Pa2CmO6 in P-3m1 by DFT-r2SCAN -> energy of formation including the spin-orbit interaction -3.877 eV atom⁻¹, density of states at the Fermi level with spin-orbit coupling 0.48 per eV per atom
LaPdBi in P6_3mc by r2SCAN+rVV10 -> density of states at the Fermi level with spin-orbit coupling 0.09 per eV per atom
Ti2Nb10InSn3 in Pmmm by DFT-r2SCAN -> Ti 3d projected DOS at the Fermi level (states/eV per Ti atom) 1.54, Nb 4d projected DOS at the Fermi level (states/eV per Nb atom) 1.45, In 5s projected DOS at the Fermi level (states/eV per In atom) 0.050, In 5p projected DOS at the Fermi level (states/eV per In atom) 0.40, Sn 5s projected DOS at the Fermi level (states/eV per Sn atom) 0.037, Sn 5p projected DOS at the Fermi level (states/eV per Sn atom) 0.33
SrNiUSe3 in Cmcm by DFT-r2SCAN -> average Bader charge of Sr 1.51 e, average Bader charge of Ni 0.12 e, average Bader charge of U 1.84 e, average Bader charge of Se -1.16 e
Cs2CeAg2Se4 in C2/m by r2SCAN+rVV10 shifted to the HSE06 gap -> long-wavelength index of refraction 2.51, high-frequency dielectric constant 6.29, n(589 nm) 2.70, optical anisotropy Δn in the long-wavelength limit 0.341, optical birefringence at 589 nm 0.438, threshold energy for direct absorption of 1 per micrometer 1.49 eV
Ta2VCo9 in P4/mmm by DFT-r2SCAN -> electron occupation of the 5d subshell per tantalum atom 4.1, occupied Ta 5d band centre relative to EF -3.42 eV, electron occupation of the 3d subshell per vanadium atom 3.9, occupied V 3d band centre relative to EF -2.79 eV, electron occupation of the 3d subshell per cobalt atom 7.9, occupied Co 3d band centre relative to EF -2.18 eV
Ca4IrGa3 in Pmm2 by DFT-r2SCAN -> ρ × λ (worst axis) 40.5 ×10⁻¹⁶ Ω m²
CrGeRuO6 in P4_2nm by r2SCAN+U -> electron eff. mass (ab plane) 3.0 m_0, me*[001] 3.9 m_0
MnFeIrSi in F-43m by DFT-r2SCAN -> C_abs/V of a small sphere in water (400–700 nm) 10 μm²/μm³, C_abs/V of a small sphere in water (700–1350 nm) 5.3 μm²/μm³
ZrSnTe3 in Pnma by DFT-r2SCAN -> r²SCAN bandgap excluding SOC 0.39 eV
Sc6Pt5Al in P2/m by DFT-r2SCAN -> imaginary part of the dielectric constant due to interband transitions at 0.5 eV 71, imaginary part of the dielectric constant due to interband transitions at 0.75 eV 39, imaginary part of the dielectric constant due to interband transitions at 1 eV 30, imaginary part of the dielectric constant due to interband transitions at 1.25 eV 17, imaginary part of the dielectric constant due to interband transitions at 1.5 eV 12, imaginary part of the dielectric constant due to interband transitions at 2 eV 9.2
Ce2FePt3Si4 in P-4m2 by DFT-r2SCAN -> NN Pt–Si separation 2.43 Å, NN Fe–Si separation 2.45 Å, NN Ce–Si separation 3.23 Å
KTl2Sc3F12 in R-3m by DFT-r2SCAN -> hole eff. mass (ab plane) 6.8 m_0, hole mass parallel to the c-axis 1.2 m_0
LiTlSeO4 in P6_3 by DFT-HSE06 -> theoretical Eg (direct) 5.49 eV, bandgap calculated with spin–orbit coupling (SOC) 5.22 eV, theoretical lowest direct bandgap including spin-orbit interaction 5.32 eV
C12H16O2 in P2_1/c by r2SCAN+rVV10 -> electron occupation of the 2p subshell per carbon atom 2.8, DOS-weighted average of E − E_VBM over occupied C 2p states -4.59 eV, electron occupation of the 1s subshell per hydrogen atom 0.7, DOS-weighted average of E − E_VBM over occupied H 1s states -4.93 eV, electron occupation of the 2p subshell per oxygen atom 4.6, DOS-weighted average of E − E_VBM over occupied O 2p states -3.59 eV
Ni2FeV3(PO4)6 in P1 by r2SCAN+U -> energy above hull (E_hull) 17 meV atom⁻¹, ρ 3.50 g cm⁻³